Task: estimate the MACE-MPA-0 (machine-learned potential) result for Ni<sub>7</sub>Ge<sub>2</sub>Si<sub>2</sub> in P3m1.
Answer: G<sub>Hill</sub> 48.82 GPa, E<sub>VRH</sub> 133.2 GPa, elastic modulus C<sub>11</sub> 271.0 GPa, elastic modulus C<sub>12</sub> 181.3 GPa, elastic modulus C<sub>13</sub> 86.96 GPa and elastic modulus C<sub>33</sub> 243.7 GPa

Q: What does PET-OMat-S (machine-learned potential) give for ZnZrO<sub>3</sub> in R3c (in the unit cell of ZnTiO<sub>3</sub>)?
A: The G<sub>Hill</sub> is 65.54 GPa, the E<sub>VRH</sub> is 181.3 GPa, the elastic modulus C<sub>11</sub> is 381.4 GPa, the elastic modulus C<sub>12</sub> is 264.0 GPa, the elastic modulus C<sub>13</sub> is 202.7 GPa and the elastic modulus C<sub>33</sub> is 282.6 GPa.

Q: What does PET-OMat-S (machine-learned potential) give for V<sub>4</sub>RhPt in F-43m?
A: The G<sub>Hill</sub> is 93.11 GPa, the E<sub>VRH</sub> is 240.1 GPa, the elastic modulus C<sub>11</sub> is 284.0 GPa, the elastic modulus C<sub>12</sub> is 143.3 GPa, the elastic modulus C<sub>44</sub> is 112.3 GPa and the Voigt-Reuss-Hill Poisson ratio ν<sub>VRH</sub> is 0.290.

Q: What does PET-OMat-S (machine-learned potential) give for Hf<sub>3</sub>FeCo<sub>2</sub> in P4/mmm?
A: The G<sub>Hill</sub> is 65.56 GPa, the E<sub>VRH</sub> is 171.5 GPa, the elastic modulus C<sub>11</sub> is 252.5 GPa, the elastic modulus C<sub>12</sub> is 96.94 GPa, the elastic modulus C<sub>13</sub> is 100.3 GPa and the elastic modulus C<sub>33</sub> is 241.4 GPa.

Task: estimate the PET-OMAD-S (machine-learned potential) result for Al<sub>5</sub>Sn<sub>2</sub> in C2/m.
Answer: G<sub>Hill</sub> 13.97 GPa, E<sub>VRH</sub> 38.66 GPa, Voigt-Reuss-Hill Poisson ratio ν<sub>VRH</sub> 0.384, longitudinal wave velocity of the polycrystalline aggregate 4.071 km/s, transverse wave speed c<sub>T</sub> in a polycrystalline solid 1.770 km/s and Debye temperature from elastic wave velocities 220.0 K

Task: estimate the DFT (PBEsol) result for ordered In<sub>0.5</sub>Al<sub>0.5</sub>P<sub>0.5</sub>Sb<sub>0.5</sub> in Pmc2<sub>1</sub>.
Answer: G<sub>Hill</sub> 29.31 GPa, E<sub>VRH</sub> 75.58 GPa, Voigt-Reuss-Hill Poisson ratio ν<sub>VRH</sub> 0.289, H<sub>V</sub> (empirical estimate) 4.426 GPa and longitudinal wave velocity of the polycrystalline aggregate 4.659 km/s

Task: estimate the BEEF-vdW result for Rb<sub>5</sub>RhTeO<sub>2</sub> in P4/mmm.
Answer: G<sub>Hill</sub> 9.10 GPa, E<sub>VRH</sub> 23.32 GPa, elastic modulus C<sub>11</sub> 31.79 GPa, elastic modulus C<sub>12</sub> 6.76 GPa, elastic modulus C<sub>13</sub> 11.18 GPa and elastic modulus C<sub>33</sub> 40.23 GPa

Task: estimate the MACE-MPA-0 (machine-learned potential) result for Co<sub>4</sub>Ni<sub>3</sub>Ag in P2/m.
Answer: G<sub>Hill</sub> 88.76 GPa, E<sub>VRH</sub> 230.4 GPa, Voigt-Reuss-Hill Poisson ratio ν<sub>VRH</sub> 0.298, longitudinal wave velocity of the polycrystalline aggregate 5.828 km/s, transverse wave speed c<sub>T</sub> in a polycrystalline solid 3.126 km/s and Debye temperature from elastic wave velocities 455.5 K

Q: What does PET-OMat-S (machine-learned potential) give for SrPb<sub>2</sub>Te<sub>3</sub> in Immm?
A: The G<sub>Hill</sub> is 19.48 GPa, the E<sub>VRH</sub> is 49.43 GPa, the Voigt-Reuss-Hill Poisson ratio ν<sub>VRH</sub> is 0.269, the longitudinal wave velocity of the polycrystalline aggregate is 3.026 km/s, the transverse wave speed c<sub>T</sub> in a polycrystalline solid is 1.701 km/s and the Debye temperature from elastic wave velocities is 170.1 K.

Task: estimate the DFT (PBEsol) result for Ca2Sr2SiGe in P-4m2.
Answer: G<sub>Hill</sub> 19.81 GPa, E<sub>VRH</sub> 49.75 GPa, elastic modulus C<sub>11</sub> 58.99 GPa, elastic modulus C<sub>12</sub> 29.38 GPa and elastic modulus C<sub>13</sub> 13.44 GPa

Q: What does MACE-MPA-0 (machine-learned potential) give for LiZrRhSn in F-43m?
A: The G<sub>Hill</sub> is 61.43 GPa, the E<sub>VRH</sub> is 160.5 GPa, the elastic modulus C<sub>11</sub> is 183.6 GPa, the elastic modulus C<sub>12</sub> is 115.1 GPa, the elastic modulus C<sub>44</sub> is 90.80 GPa and the Voigt-Reuss-Hill Poisson ratio ν<sub>VRH</sub> is 0.306.

Q: What does SevenNet-l3i5 (machine-learned potential) give for Sc3IrO6 in R-3?
A: The G<sub>Hill</sub> is 54.04 GPa, the E<sub>VRH</sub> is 147.3 GPa, the elastic modulus C<sub>11</sub> is 255.3 GPa, the elastic modulus C<sub>12</sub> is 134.1 GPa, the elastic modulus C<sub>13</sub> is 150.3 GPa and the elastic modulus C<sub>33</sub> is 229.9 GPa.

Q: What does DFT (PBEsol) give for CaB2O3F2 in P31m (remark: doubtful: two programs disagree under PBEsol)?
A: The G<sub>Hill</sub> is 37.11 GPa, the E<sub>VRH</sub> is 96.34 GPa and the Voigt-Reuss-Hill Poisson ratio ν<sub>VRH</sub> is 0.298.

Task: estimate the MACE-MPA-0 (machine-learned potential) result for Mg2MnCdSeTe3 in Pm (remark: not the ground state).
Answer: G<sub>Hill</sub> 12.71 GPa, E<sub>VRH</sub> 34.25 GPa, Voigt-Reuss-Hill Poisson ratio ν<sub>VRH</sub> 0.347, longitudinal wave velocity of the polycrystalline aggregate 3.568 km/s, transverse wave speed c<sub>T</sub> in a polycrystalline solid 1.726 km/s and Debye temperature from elastic wave velocities 180.1 K

Q: What does DFT (PBEsol) give for Sr<sub>2</sub>Cu<sub>2</sub>MgO<sub>2</sub>Se<sub>2</sub> in I4/mmm?
A: The G<sub>Hill</sub> is 44.77 GPa, the E<sub>VRH</sub> is 113.3 GPa, the elastic modulus C<sub>11</sub> is 174.8 GPa, the elastic modulus C<sub>12</sub> is 56.75 GPa and the elastic modulus C<sub>13</sub> is 46.17 GPa.

Task: estimate the MACE-MPA-0 (machine-learned potential) result for CuRuAl12 in R-3.
Answer: G<sub>Hill</sub> 29.38 GPa, E<sub>VRH</sub> 80.50 GPa, elastic modulus C<sub>11</sub> 143.9 GPa, elastic modulus C<sub>12</sub> 86.65 GPa, elastic modulus C<sub>13</sub> 85.43 GPa and elastic modulus C<sub>33</sub> 127.8 GPa

Task: estimate the DFT (PBEsol) result for NaBaCdSb in P4/nmm.
Answer: G<sub>Hill</sub> 6.94 GPa, E<sub>VRH</sub> 19.03 GPa, elastic modulus C<sub>11</sub> 38.90 GPa, elastic modulus C<sub>12</sub> 13.27 GPa, elastic modulus C<sub>13</sub> 20.66 GPa and elastic modulus C<sub>33</sub> 34.87 GPa

Task: estimate the MACE-MPA-0 (machine-learned potential) result for SrAuO<sub>2</sub> in Cmmm.
Answer: G<sub>Hill</sub> 34.62 GPa, E<sub>VRH</sub> 91.58 GPa, Voigt-Reuss-Hill Poisson ratio ν<sub>VRH</sub> 0.323, longitudinal wave velocity of the polycrystalline aggregate 4.025 km/s, transverse wave speed c<sub>T</sub> in a polycrystalline solid 2.060 km/s and Debye temperature from elastic wave velocities 272.0 K

Task: estimate the MACE-MPA-0 (machine-learned potential) result for MgTiS<sub>3</sub> in C2/c.
Answer: G<sub>Hill</sub> 17.43 GPa, E<sub>VRH</sub> 46.41 GPa, Voigt-Reuss-Hill Poisson ratio ν<sub>VRH</sub> 0.332, longitudinal wave velocity of the polycrystalline aggregate 5.214 km/s, transverse wave speed c<sub>T</sub> in a polycrystalline solid 2.618 km/s and Debye temperature from elastic wave velocities 312.0 K

Q: What does MACE-MPA-0 (machine-learned potential) give for GeSi3 in P-4m2 (on the lattice of SnSi3)?
A: The G<sub>Hill</sub> is 37.63 GPa, the E<sub>VRH</sub> is 87.92 GPa, the elastic modulus C<sub>11</sub> is 104.3 GPa, the elastic modulus C<sub>12</sub> is 11.17 GPa, the elastic modulus C<sub>13</sub> is 23.15 GPa and the elastic modulus C<sub>33</sub> is 75.56 GPa.

Task: estimate the SevenNet-l3i5+D3(BJ) (machine-learned potential) result for ZnGa<sub>2</sub>GeO<sub>6</sub> in R3 (in the unit cell of ZnIn<sub>2</sub>GeO<sub>6</sub>).
Answer: G<sub>Hill</sub> 37.84 GPa, E<sub>VRH</sub> 81.07 GPa, elastic modulus C<sub>11</sub> 171.8 GPa, elastic modulus C<sub>12</sub> 65.77 GPa, elastic modulus C<sub>13</sub> -35.08 GPa and elastic modulus C<sub>33</sub> 51.11 GPa

Q: What does DFT (PBEsol) give for Cs<sub>2</sub>TiClBr<sub>5</sub> in I4mm (in the unit cell of Cs<sub>2</sub>HfClBr<sub>5</sub>)?
A: The G<sub>Hill</sub> is 4.86 GPa, the E<sub>VRH</sub> is 12.13 GPa, the elastic modulus C<sub>11</sub> is 14.51 GPa, the elastic modulus C<sub>12</sub> is 3.46 GPa and the elastic modulus C<sub>13</sub> is 5.77 GPa.

Task: estimate the PET-MAD-S 1.6 (machine-learned potential) result for Hg<sub>2</sub>SiTe<sub>4</sub> in Aem2.
Answer: G<sub>Hill</sub> 12.96 GPa, E<sub>VRH</sub> 33.68 GPa, highest Γ-point phonon frequency of the simulation cell 338.2 1/cm, energy difference ΔE with respect to the I-4 ordered configuration 57.01 meV atom⁻¹, Voigt-Reuss-Hill Poisson ratio ν<sub>VRH</sub> 0.299 and longitudinal wave velocity of the polycrystalline aggregate 2.592 km/s

When Pd (Fm-3m) is measured, the shear modulus is 43.44 GPa (fcc (A1)), the Young's modulus is 123 GPa (polycrystal, 293 K), the C11 is 227.1 GPa (cubic, single crystal), the C12 is 176.1 GPa (fcc, 0 K), the C44 is 71.73 GPa (fcc, single crystal, 300 K, adiabatic) and the Poisson's ratio is 0.39 (fcc).
Q: What does SevenNet-l3i5 (machine-learned potential) give for Pd?
A: The G<sub>Hill</sub> is 53.12 GPa, the E<sub>VRH</sub> is 144.0 GPa, the elastic modulus C<sub>11</sub> is 204.0 GPa, the elastic modulus C<sub>12</sub> is 147.3 GPa, the elastic modulus C<sub>44</sub> is 80.80 GPa and the Voigt-Reuss-Hill Poisson ratio ν<sub>VRH</sub> is 0.355.